When the 10 O atoms (those within 4 Å of the defect) at an O vacancy holding one H (charge -1; as H on metal; the missing O was bonded to 1 In and 2 Ga; nearest metals Ga at 1.6 Å, In at 2.1 Å, Ga at 2.5 Å, Zn at 3.4 Å and In at 3.5 Å) in low-density non-crystalline InGaZnO4 (mass density 5.53 g/cm³) is calculated with r²SCAN (remark: not checked against measurements; a learned potential made the glass; metals trap two of the electrons, and in HSE06 such forms are almost never as stable as charge +1; includes a lasting rearrangement of the glass; without the cell's charged background, about 0.2 eV higher per unit of positive charge), the average initial-state O 1s core-level binding energy shift relative to the same atoms in the defect-free structure is -0.29 eV.

We ran PBEsol on HSE06 geometries on the model's 6 O atoms bonded to two In, one Ga and one Zn in the amorphous InGaZnO4 in a stack of bilayer of a-SiO2 on top of a-InGaZnO4 (remark: atoms' shifts narrowly missed their lab check; one small model of the interface) and found that its average O 1s binding-energy shift in the initial-state approximation, referenced to the mean of the oxygen atoms inside the amorphous InGaZnO4 is -0.20 eV, its lowest value of the initial-state O 1s core-level shift (CLS) with the mean line inside the a-InGaZnO4 layer taken as zero is -0.44 eV and its max. initial-state O 1s BE shift (vs. mean BE inside the a-InGaZnO4) is 0.02 eV.

When the 11 non-hydroxyl O atoms (those within 4 Å of the defect) at interstitial H (charge -1; as a hydroxyl; nearest metals In at 2.2 Å, In at 2.4 Å, In at 2.5 Å, In at 3.0 Å and In at 3.4 Å) in In2O3 with an amorphous structure is calculated with r²SCAN (remark: not checked against measurements; a learned potential made the glass; it may ionize in a larger cell; metals trap two of the electrons, and in HSE06 such forms are almost never as stable as charge +1; without the cell's charged background, about 0.2 eV higher per unit of positive charge), the average initial-state O 1s core-level binding energy shift relative to the same atoms in the defect-free structure is 0.02 eV.

We ran r²SCAN on the 9 non-hydroxyl O atoms (those within 4 Å of the defect) at interstitial H (charge -1; as a hydroxyl; nearest metals Ga at 2.4 Å, In at 2.6 Å, Ga at 2.6 Å, In at 3.0 Å and Zn at 3.1 Å) in amorphous InGaZnO_x (In/Ga/Zn molar ratio 2/3/1) (remark: not checked against measurements; a learned potential made the glass; metals trap two of the electrons, and in HSE06 such forms are almost never as stable as charge +1; without the cell's charged background, about 0.2 eV higher per unit of positive charge) and found that its average initial-state O 1s core-level binding energy shift relative to the same atoms in the defect-free structure is -0.28 eV.

When the 11 O atoms (those within 4 Å of the defect) at an O vacancy (charge +2; the missing O was bonded to 3 In; nearest metals In at 2.1 Å, In at 2.2 Å, In at 2.3 Å, In at 3.2 Å and In at 3.3 Å) in amorphous InGaZnO_x (In/Ga/Zn molar ratio 3/1/1) is calculated with r²SCAN (remark: not checked against measurements; a learned potential made the glass; without the cell's charged background, about 0.2 eV higher per unit of positive charge), the average initial-state O 1s core-level binding energy shift relative to the same atoms in the defect-free structure is 0.38 eV.

We ran r²SCAN on the 84 O atoms in amorphous InGaZnO_x (In/Ga/Zn molar ratio 1/3/6) (pristine, quenched model 2) (remark: not checked against measurements; a learned potential made the glass) and found that its average initial-state chemical shift in O 1s binding energy for the 5 atoms coordinated to 2 Ga and 1 Zn, with respect to the mean over all oxygen atoms is 0.10 eV, its average initial-state chemical shift in O 1s binding energy for the 6 atoms coordinated to 2 Ga and 2 Zn, with respect to the mean over all oxygen atoms is 0.28 eV, its average initial-state chemical shift in O 1s binding energy for the 12 atoms coordinated to 1 Ga and 2 Zn, with respect to the mean over all oxygen atoms is -0.33 eV, its average initial-state chemical shift in O 1s binding energy for the 19 atoms coordinated to 1 Ga and 3 Zn, with respect to the mean over all oxygen atoms is 0.13 eV, its average initial-state chemical shift in O 1s binding energy for the 3 atoms coordinated to 2 In and 2 Zn, with respect to the mean over all oxygen atoms is 0.11 eV and its mean initial-state O 1s BE of the 6 atoms with a first shell of 1 In, 1 Ga and 1 Zn minus that of all O atoms is -0.28 eV.

When the 10 O atoms (those within 4 Å of the defect) at an O vacancy (charge +2; the missing O was bonded to 2 In and 1 Ga; nearest metals In at 2.2 Å, In at 2.2 Å, Ga at 2.3 Å, Ga at 3.5 Å and Ga at 3.5 Å) in indium gallium oxide (amorphous, 1 In per 1 Ga) is calculated with r²SCAN (remark: not checked against measurements; a learned potential made the glass; without the cell's charged background, about 0.2 eV higher per unit of positive charge), the average initial-state O 1s core-level binding energy shift relative to the same atoms in the defect-free structure is 0.32 eV.

When the 13 O atoms (those within 4 Å of the defect) at an O vacancy holding one H (charge +1; as H on metal; the missing O was bonded to 3 In and 1 Zn; nearest metals In at 2.1 Å, In at 2.3 Å, Zn at 2.4 Å, In at 2.7 Å and Zn at 3.1 Å) in amorphous InGaZnO_x (In/Ga/Zn molar ratio 4/2/3) is calculated with r²SCAN (remark: not checked against measurements; a learned potential made the glass; without the cell's charged background, about 0.2 eV higher per unit of positive charge), the average initial-state O 1s core-level binding energy shift relative to the same atoms in the defect-free structure is 0.15 eV.

We ran r²SCAN on the 11 non-hydroxyl O atoms (those within 4 Å of the defect) at interstitial H (charge +1; as a hydroxyl; nearest metals Zn at 2.6 Å, Zn at 2.6 Å, In at 2.6 Å, Zn at 2.8 Å and Zn at 2.8 Å) in amorphous InGaZnO_x (In/Ga/Zn molar ratio 5/1/6) (remark: not checked against measurements; a learned potential made the glass; includes a lasting rearrangement of the glass; without the cell's charged background, about 0.2 eV higher per unit of positive charge) and found that its average initial-state O 1s core-level binding energy shift relative to the same atoms in the defect-free structure is 0.04 eV.

We ran r²SCAN on the 14 O atoms (those within 4 Å of the defect) at interstitial H (charge -1; as H on metal; nearest metals In at 1.8 Å, In at 1.9 Å, Ga at 3.1 Å, Ga at 3.3 Å and In at 3.3 Å) in amorphous In-Ga-Zn oxide (In:Ga:Zn = 10:1:1) (remark: not checked against measurements; a learned potential made the glass; usually not the lowest form at this charge; includes a lasting rearrangement of the glass; without the cell's charged background, about 0.2 eV higher per unit of positive charge) and found that its average initial-state O 1s core-level binding energy shift relative to the same atoms in the defect-free structure is -0.02 eV.

When the 13 O atoms (those within 4 Å of the defect) at an O vacancy holding one H (charge -1; as H on metal; the missing O was bonded to 2 In and 2 Zn; nearest metals Zn at 1.8 Å, In at 2.0 Å, In at 2.3 Å, Zn at 2.4 Å and Zn at 3.3 Å) in amorphous In-Zn oxide (In:Zn = 1:3) is calculated with r²SCAN (remark: not checked against measurements; a learned potential made the glass; it may ionize in a larger cell; metals trap two of the electrons, and in HSE06 such forms are almost never as stable as charge +1; without the cell's charged background, about 0.2 eV higher per unit of positive charge), the average initial-state O 1s core-level binding energy shift relative to the same atoms in the defect-free structure is -0.16 eV.

We ran r²SCAN on the 14 non-hydroxyl O atoms (those within 4 Å of the defect) at interstitial H (charge +1; as a hydroxyl; nearest metals Zn at 2.3 Å, Ga at 2.4 Å, Zn at 2.6 Å, Zn at 2.8 Å and Ga at 3.1 Å) in gallium zinc oxide (amorphous, 2 Ga per 1 Zn) (remark: not checked against measurements; a learned potential made the glass; without the cell's charged background, about 0.2 eV higher per unit of positive charge) and found that its average initial-state O 1s core-level binding energy shift relative to the same atoms in the defect-free structure is 0.17 eV.

When the 11 non-hydroxyl O atoms (those within 4 Å of the defect) at interstitial H (charge +1; as a hydroxyl; nearest metals Zn at 2.4 Å, Zn at 2.5 Å, Zn at 2.5 Å, Zn at 2.6 Å and Zn at 2.6 Å) in gallium zinc oxide (amorphous, 1 Ga per 5 Zn) is calculated with r²SCAN (remark: not checked against measurements; a learned potential made the glass; without the cell's charged background, about 0.2 eV higher per unit of positive charge), the average initial-state O 1s core-level binding energy shift relative to the same atoms in the defect-free structure is 0.11 eV.

We ran r²SCAN on the 12 O atoms (those within 4 Å of the defect) at an O vacancy (charge 0; the missing O was bonded to 2 In and 2 Ga; nearest metals Ga at 1.5 Å, Ga at 1.7 Å, In at 2.3 Å, In at 2.4 Å and Ga at 3.4 Å) in amorphous InGaZnO_x (In/Ga/Zn molar ratio 4/1/1) (remark: not checked against measurements; a learned potential made the glass; the structure isn't a minimum in HSE06) and found that its average initial-state O 1s core-level binding energy shift relative to the same atoms in the defect-free structure is 0.06 eV.

We ran PBEsol on HSE06 geometries on the model's 8 O atoms bonded to two Ga and one Al in the amorphous Al2O3 in a stack of Al2O3/Ga-terminated GaAs(001) (remark: atoms' shifts narrowly missed their lab check; one small model of the interface) and found that its average O 1s binding-energy shift in the initial-state approximation, referenced to the mean of the oxygen atoms inside the amorphous Al2O3 is 0.28 eV, its lowest value of the initial-state O 1s core-level shift (CLS) with the mean line inside the a-Al2O3 layer taken as zero is 0.09 eV and its max. initial-state O 1s BE shift (vs. mean BE inside the a-Al2O3) is 0.51 eV.

When the 11 O atoms (those within 4 Å of the defect) at an O vacancy (charge +2; the missing O was bonded to 3 Ga; nearest metals Ga at 1.8 Å, Ga at 2.1 Å, Ga at 2.3 Å, In at 2.8 Å and Ga at 3.3 Å) in amorphous In-Ga-Zn oxide (In:Ga:Zn = 1:4:1) is calculated with r²SCAN (remark: not checked against measurements; a learned potential made the glass; includes a lasting rearrangement of the glass; without the cell's charged background, about 0.2 eV higher per unit of positive charge), the average initial-state O 1s core-level binding energy shift relative to the same atoms in the defect-free structure is 0.34 eV.

We ran r²SCAN on the 11 non-hydroxyl O atoms (those within 4 Å of the defect) at interstitial H (charge -1; as a hydroxyl; nearest metals In at 2.5 Å, Zn at 2.5 Å, In at 2.9 Å, Zn at 3.0 Å and In at 3.2 Å) in amorphous In-Ga-Zn oxide (In:Ga:Zn = 2:2:1) (remark: not checked against measurements; a learned potential made the glass; metals trap two of the electrons, and in HSE06 such forms are almost never as stable as charge +1; includes a lasting rearrangement of the glass; without the cell's charged background, about 0.2 eV higher per unit of positive charge) and found that its average initial-state O 1s core-level binding energy shift relative to the same atoms in the defect-free structure is -0.17 eV.

We ran r²SCAN on the 12 O atoms (those within 4 Å of the defect) at an O vacancy (charge 0; the missing O was bonded to 1 In, 1 Ga and 1 Zn; nearest metals Ga at 1.4 Å, Zn at 1.6 Å, In at 2.4 Å, Ga at 3.1 Å and In at 3.4 Å) in amorphous InGaZnO_x (In/Ga/Zn molar ratio 1/3/2) (remark: not checked against measurements; a learned potential made the glass) and found that its average initial-state O 1s core-level binding energy shift relative to the same atoms in the defect-free structure is 0.04 eV.

When the model's 19 O atoms bonded to four Hf in the amorphous HfO2 in a stack of HfO2/Si(001) is calculated with PBEsol on HSE06 geometries (remark: atoms' shifts narrowly missed their lab check; one small model of the interface), the average O 1s binding-energy shift in the initial-state approximation, referenced to the mean of the oxygen atoms inside the amorphous HfO2 is 0.15 eV, the lowest value of the initial-state O 1s core-level shift (CLS) with the mean line inside the a-HfO2 layer taken as zero is -0.35 eV and the max. initial-state O 1s BE shift (vs. mean BE inside the a-HfO2) is 0.40 eV.

When the 13 non-hydroxyl O atoms (those within 4 Å of the defect) at interstitial H (charge -1; as a hydroxyl; nearest metals Ga at 2.4 Å, Ga at 2.5 Å, In at 2.7 Å, Ga at 2.8 Å and In at 3.0 Å) in indium gallium oxide (amorphous, 3 In per 1 Ga) is calculated with r²SCAN (remark: not checked against measurements; a learned potential made the glass; it may ionize in a larger cell; metals trap two of the electrons, and in HSE06 such forms are almost never as stable as charge +1; includes a lasting rearrangement of the glass; without the cell's charged background, about 0.2 eV higher per unit of positive charge), the average initial-state O 1s core-level binding energy shift relative to the same atoms in the defect-free structure is -0.19 eV.

We ran r²SCAN on the 13 non-hydroxyl O atoms (those within 4 Å of the defect) at interstitial H (charge +1; as a hydroxyl; nearest metals Ga at 2.4 Å, Zn at 2.5 Å, Zn at 2.6 Å, Zn at 2.8 Å and Ga at 2.9 Å) in amorphous InGaZnO_x (In/Ga/Zn molar ratio 1/1/2) (remark: not checked against measurements; a learned potential made the glass; without the cell's charged background, about 0.2 eV higher per unit of positive charge) and found that its average initial-state O 1s core-level binding energy shift relative to the same atoms in the defect-free structure is 0.08 eV.

We ran r²SCAN on the 11 O atoms (those within 4 Å of the defect) at an O vacancy (charge +2; the missing O was bonded to 2 In, 1 Ga and 1 Zn; nearest metals Zn at 1.9 Å, Ga at 2.0 Å, In at 2.4 Å, In at 2.6 Å and Ga at 3.3 Å) in amorphous InGaZnO_x (In/Ga/Zn molar ratio 2/1/2) (remark: not checked against measurements; a learned potential made the glass; without the cell's charged background, about 0.2 eV higher per unit of positive charge) and found that its average initial-state O 1s core-level binding energy shift relative to the same atoms in the defect-free structure is 0.23 eV.

We ran r²SCAN on the 11 O atoms (those within 4 Å of the defect) at interstitial H (charge -1; as H on metal; nearest metals In at 1.8 Å, In at 2.0 Å, Zn at 3.0 Å, Zn at 3.0 Å and Zn at 3.2 Å) in amorphous InGaZnO_x (In/Ga/Zn molar ratio 1/1/4) (remark: not checked against measurements; a learned potential made the glass; usually not the lowest form at this charge; includes a lasting rearrangement of the glass; without the cell's charged background, about 0.2 eV higher per unit of positive charge) and found that its average initial-state O 1s core-level binding energy shift relative to the same atoms in the defect-free structure is -0.11 eV.

We ran PBEsol on HSE06 geometries on the model's 20 O atoms bonded to two Hf and one Al in the orthorhombic HfO2 in a stack of o-phase HfO2(100) on an amorphous Al2O3 layer (remark: atoms' shifts narrowly missed their lab check; one small model of the interface) and found that its mean initial-state O 1s binding-energy shift (relative to the mean line inside the orthorhombic HfO2) is -0.28 eV, its lowest initial-state O 1s binding-energy shift (relative to the mean line inside the orthorhombic HfO2) is -0.68 eV and its highest initial-state O 1s binding-energy shift (relative to the mean line inside the orthorhombic HfO2) is 0.17 eV.

We ran r²SCAN on the 14 O atoms (those within 4 Å of the defect) at an O vacancy holding one H (charge +1; as H on metal; the missing O was bonded to 1 In and 2 Ga; nearest metals Ga at 1.8 Å, In at 1.9 Å, Ga at 2.2 Å, Ga at 3.6 Å and Ga at 3.7 Å) in amorphous InGaZnO_x (In/Ga/Zn molar ratio 1/2/1) (remark: not checked against measurements; a learned potential made the glass; includes a lasting rearrangement of the glass; without the cell's charged background, about 0.2 eV higher per unit of positive charge) and found that its average initial-state O 1s core-level binding energy shift relative to the same atoms in the defect-free structure is -0.10 eV.

When the 13 O atoms (those within 4 Å of the defect) at an O vacancy holding one H (charge +1; as H on metal; the missing O was bonded to 1 Ga and 2 Zn; nearest metals Ga at 1.8 Å, Zn at 2.0 Å, Zn at 2.3 Å, Zn at 2.9 Å and Zn at 3.2 Å) in amorphous InGaZnO_x (In/Ga/Zn molar ratio 5/1/3) is calculated with r²SCAN (remark: not checked against measurements; a learned potential made the glass; without the cell's charged background, about 0.2 eV higher per unit of positive charge), the average initial-state O 1s core-level binding energy shift relative to the same atoms in the defect-free structure is 0.15 eV.

When the model's 72 O atoms bonded to two Si in the amorphous SiO2 in a stack of SiO2 on Si(110) (model 2) is calculated with PBEsol on HSE06 geometries (remark: atoms' shifts narrowly missed their lab check; one small model of the interface), the average O 1s binding-energy shift in the initial-state approximation, referenced to the mean of the oxygen atoms inside the amorphous SiO2 is 0.00 eV, the lowest value of the initial-state O 1s core-level shift (CLS) with the mean line inside the a-SiO2 layer taken as zero is -0.39 eV and the max. initial-state O 1s BE shift (vs. mean BE inside the a-SiO2) is 0.33 eV.

When the 14 O atoms (those within 4 Å of the defect) at an O vacancy (charge 0; the missing O was bonded to 3 Ga; nearest metals Ga at 1.5 Å, Ga at 1.6 Å, Ga at 2.5 Å, Ga at 3.3 Å and Ga at 3.3 Å) in Ga2O3 with an amorphous structure is calculated with r²SCAN (remark: not checked against measurements; a learned potential made the glass), the average initial-state O 1s core-level binding energy shift relative to the same atoms in the defect-free structure is 0.00 eV.

When the model's 5 O atoms bonded to two Ga and one Si in the amorphous SiO2 in a stack of amorphous SiO2 layer on beta-Ga2O3(-201) is calculated with PBEsol on HSE06 geometries (remark: atoms' shifts narrowly missed their lab check; one small model of the interface; includes this model's interface dipole), the mean initial-state O 1s binding-energy shift (relative to the mean line inside the β-Ga2O3) is -0.02 eV, the lowest initial-state O 1s binding-energy shift (relative to the mean line inside the β-Ga2O3) is -0.52 eV and the highest initial-state O 1s binding-energy shift (relative to the mean line inside the β-Ga2O3) is 0.30 eV.

When the model's 3 O atoms bonded to two Si and one La in the amorphous SiO2 on the channel's upper face in a stack of La-doped HfO2/SiO2/Si(001) is calculated with PBEsol on HSE06 geometries (remark: atoms' shifts narrowly missed their lab check; one small model of the interface), the average initial-state O 1s core-level shift relative to the mean binding energy inside the amorphous SiO2 on the top surface of the channel is 0.35 eV, the minimum O 1s core-electron binding energy (CEBE) shift in the initial-state picture, relative to the mean CEBE inside the amorphous SiO2 atop the channel is -0.04 eV and the maximum initial-state O 1s core-level shift relative to the mean line inside the amorphous SiO2 on the upper face of the channel is 0.62 eV.

When the 12 O atoms (those within 4 Å of the defect) at an O vacancy (charge 0; the missing O was bonded to 4 In; nearest metals In at 1.7 Å, In at 1.8 Å, In at 2.5 Å, Zn at 2.9 Å and In at 2.9 Å) in indium zinc oxide (amorphous, 1 In per 2 Zn) is calculated with r²SCAN (remark: not checked against measurements; a learned potential made the glass; includes a lasting rearrangement of the glass), the average initial-state O 1s core-level binding energy shift relative to the same atoms in the defect-free structure is 0.07 eV.

We ran r²SCAN on the 13 O atoms (those within 4 Å of the defect) at an O vacancy holding one H (charge +1; as H on metal; the missing O was bonded to 4 In; nearest metals In at 2.0 Å, In at 2.3 Å, In at 2.5 Å, In at 2.7 Å and In at 3.6 Å) in amorphous InGaZnO_x (In/Ga/Zn molar ratio 2/1/1) (remark: not checked against measurements; a learned potential made the glass; without the cell's charged background, about 0.2 eV higher per unit of positive charge) and found that its average initial-state O 1s core-level binding energy shift relative to the same atoms in the defect-free structure is 0.17 eV.